{"formula": "Sn2S3Se", "sg": "Pm", "case": "sheet, 2 layers", "xc": "r2SCAN+rVV10", "electron band mass [m₀]": 0.36}
{"formula": "SnPtS4", "sg": "#10", "xc": "GLLB-SC", "remark": "doubtful", "electron band mass [m₀]": 0.48}